EtOH adsorbed on α-quartz SiO2(0001) with 9.7 geminal silanols per nm², coverage 0.70 per nm², intact; r2SCAN+rVV10; deformation energy of the surface 0.30 eV; deformation energy of the adsorbate 0.01 eV; interaction energy of the deformed adsorbate and surface -1.01 eV; nonlocal dispersion term of the adsorption energy -0.18 eV
CO2 adsorbed on Si(111), with one H on each top Si atom, coverage 0.87 per nm², intact; r2SCAN+rVV10; deformation energy of the surface 0.00 eV; deformation energy of the adsorbate 0.00 eV; interaction energy of the deformed adsorbate and surface -0.14 eV; nonlocal dispersion term of the adsorption energy -0.10 eV; zero-point energy change on adsorption 0.01 eV; highest harmonic wavenumber of the adsorbate 2406 cm-1
AlEt3 adsorbed on fluorinated monoclinic HfO2(001), with 7.6 bridging F per nm², molecularly adsorbed at 0.95 per nm²; r2SCAN+rVV10 (remark: one of several forms of this termination; the surface is metastable, as it has a lower form); deformation energy of the surface 0.58 eV; deformation energy of the adsorbate 0.98 eV; interaction energy of the deformed adsorbate and surface -3.62 eV; nonlocal dispersion term of the adsorption energy -0.66 eV
Ti(OiPr)4 adsorbed on TiN(111), with a full layer of O in the places of the next N, and H on one O in three, molecularly adsorbed at 0.62 per nm²; r2SCAN+rVV10 (remark: an idealized termination); deformation energy of the surface 0.80 eV; deformation energy of the adsorbate 1.06 eV; interaction energy of the deformed adsorbate and surface -3.95 eV; nonlocal dispersion term of the adsorption energy -1.06 eV
O adsorbed on the clean a-Al2O3 surface, adsorbate loading of 0.90 per nm²; r2SCAN+rVV10 (remark: one small patch, and a learned potential made the glass); deformation energy of the surface 0.66 eV; interaction energy of the deformed adsorbate and surface -2.94 eV; nonlocal dispersion term of the adsorption energy -0.05 eV; zero-point energy change on adsorption 0.08 eV; highest harmonic wavenumber of the adsorbate 923 cm-1
phenol adsorbed on hydroxylated anatase TiO2(001), with 4.7 terminal OH per nm², molecularly adsorbed at 0.78 per nm²; r2SCAN+rVV10 (remark: the real surface's reconstruction is left out); deformation energy of the surface 0.12 eV; deformation energy of the adsorbate 0.05 eV; interaction energy of the deformed adsorbate and surface -1.13 eV; nonlocal dispersion term of the adsorption energy -0.35 eV
N2 adsorbed on bare bixbyite-structured Y2O3(111), molecularly adsorbed at 0.52 per nm²; r2SCAN+rVV10; deformation energy of the surface 0.00 eV; deformation energy of the adsorbate 0.00 eV; interaction energy of the deformed adsorbate and surface -0.30 eV; nonlocal dispersion term of the adsorption energy -0.10 eV; zero-point energy change on adsorption 0.03 eV; highest harmonic wavenumber of the adsorbate 2415 cm-1
SiMe2(NMe2)2 adsorbed on bare θ-TaN(0001), ending in Ta, molecularly adsorbed at 1.12 per nm²; r2SCAN+rVV10 (remark: the surface is metastable, as it has a lower form; at best metastable, as a reacted form is lower in r2SCAN+rVV10); deformation energy of the surface 0.29 eV; deformation energy of the adsorbate 4.03 eV; interaction energy of the deformed adsorbate and surface -6.32 eV; nonlocal dispersion term of the adsorption energy -1.08 eV
HfCp(NMe2)3 adsorbed on amorphous Si3N4 with 4.3 NH2 and 4.3 NH per nm², molecularly adsorbed at 0.86 per nm²; r2SCAN+rVV10 (remark: one small patch, and a learned potential made the glass; the surface is metastable, as it has a lower form); deformation energy of the surface 0.05 eV; deformation energy of the adsorbate 0.02 eV; interaction energy of the deformed adsorbate and surface -1.06 eV; nonlocal dispersion term of the adsorption energy -0.70 eV
benzene adsorbed on bare Ge(100), with buckled dimers (p(2×2)), molecularly adsorbed at 0.78 per nm²; r2SCAN+rVV10; deformation energy of the surface 0.59 eV; deformation energy of the adsorbate 1.99 eV; interaction energy of the deformed adsorbate and surface -3.31 eV; nonlocal dispersion term of the adsorption energy -0.38 eV
NbCl5(ads) on clean Co(0001), molecularly adsorbed at 1.19 per nm²; r2SCAN+rVV10; deformation energy of the surface 0.25 eV; deformation energy of the adsorbate 2.95 eV; interaction energy of the deformed adsorbate and surface -6.83 eV; nonlocal dispersion term of the adsorption energy -0.91 eV; zero-point energy change on adsorption -0.01 eV; highest harmonic wavenumber of the adsorbate 364 cm-1
BMe3 adsorbed on Ir(111), with a quarter layer of O in fcc hollows (2×2), molecularly adsorbed at 0.98 per nm²; r2SCAN+rVV10; deformation energy of the surface 0.04 eV; deformation energy of the adsorbate 0.52 eV; interaction energy of the deformed adsorbate and surface -1.24 eV; nonlocal dispersion term of the adsorption energy -0.49 eV